Computed values

## Pt4CuAl3 in Fmmm, (100) surface, 9.9 Å film
r2SCAN+SOC results
remark: doubtful: it includes the strain energy of another functional's geometry
surface energy: 1.8 J/m²

## Nb₂Ti₃C₅ (100) in C2/m, #12, 8.9 Å film
HSE06 hybrid DFT results
remark: doubtful: it includes the strain energy of another functional's geometry
surface energy: 4.0 J/m²

## VPd (001) in P4/nmm, #129, 17.8 Å film
HISS results
remark: doubtful: it includes the strain energy of another functional's geometry
surface energy: 1.8 J/m²

## Mg₂IrSi₂ (100) in P4/mbm, #127, 9.3 Å film
MACE-MPA-0 (machine-learned potential) results
surface energy: 1.2 J/m²